DFT results

TASK run on CaMg2S3 (Immm) finished: calculated band gap = 4.38 eV
r²SCAN+SOC run on Ca2In (P-62m), on the lattice of Sr2In finished: calculated band gap = 0.00 eV
MS-B86bl run on TaRe3S5Te3 (Pm) finished: calculated band gap = 0.00 eV
optB86b-vdW run on WMo2TiSe8 (P3m1), +2.4% uniaxial strain along [11-20] finished: calculated band gap = 0.00 eV